Calculated properties

Compound, Space group, System, Theory, Lowest optical phonon at the zone centre (negative if imaginary) [cm⁻¹]
NaAu2, Fd-3m, -1.5% biaxial strain in the (001) plane, DFT-PBEsol, 49.80
S2 W1, -, "freestanding sheet, biaxially strained in plane by -1%", SevenNet-0+D3(BJ) (machine-learned potential), 217.1